Calculated properties

| Crystal | Symmetry | Case | Method | E_form of a 5 nm particle from MLFF-relaxed slabs not re-relaxed in DFT [eV per atom] |
|---|---|---|---|---|
| Cr3KS5 | #12 | - | r2SCAN+rVV10, with faces that a learned potential relaxed and DFT didn't | -1.075 |
| GaSiO3 | #162 | - | r2SCAN+rVV10, with faces that a learned potential relaxed and DFT didn't | -2.384 |
| K2NaGaAs2 | Ibam | - | r2SCAN+rVV10, with faces that a learned potential relaxed and DFT didn't | -0.564 |
| Sc11Ge10 | #139 | - | r2SCAN+rVV10, with faces that a learned potential relaxed and DFT didn't | -0.708 |
| W2Si | #140 | face: (1 1 0) | r2SCAN, with faces that a learned potential relaxed and DFT didn't | 0.201 |
| Mn3Sr4O10 | #64 | - | r2SCAN+U, with faces that a learned potential relaxed and DFT didn't | -2.514 |
| SnHf3O8 | #1 | - | r2SCAN, with faces that a learned potential relaxed and DFT didn't | -3.120 |
| PdAsS | #198 | - | r2SCAN+rVV10, with faces that a learned potential relaxed and DFT didn't | -0.305 |
| BiZr | #63 | - | r2SCAN, with faces that a learned potential relaxed and DFT didn't | -0.241 |
| Pb2Hf6Si | #189 | - | r2SCAN, with faces that a learned potential relaxed and DFT didn't | -0.064 |
| Ta15Ba2O32 | #148 | - | r2SCAN, with faces that a learned potential relaxed and DFT didn't | -2.861 |
| Re2La3O10 | #12 | - | r2SCAN, with faces that a learned potential relaxed and DFT didn't | -2.743 |
| Mn3CrSe6 | R-3 | - | r2SCAN, with faces that a learned potential relaxed and DFT didn't | -0.663 |
| C4H4N8 | #14 | - | r2SCAN, with faces that a learned potential relaxed and DFT didn't | 0.174 |
| Mn2P5O16 | #13 | - | r2SCAN, with faces that a learned potential relaxed and DFT didn't | -2.158 |
| BaRh2Si9 | C2/c | - | r2SCAN, with faces that a learned potential relaxed and DFT didn't | -0.204 |
| Hf4N3 | R3m | - | r2SCAN, with faces that a learned potential relaxed and DFT didn't | -1.396 |
| Ru2DyP2 | #139 | - | r2SCAN, with faces that a learned potential relaxed and DFT didn't | -0.909 |
| Bi3O2F5 | #62 | - | r2SCAN, with faces that a learned potential relaxed and DFT didn't | -2.163 |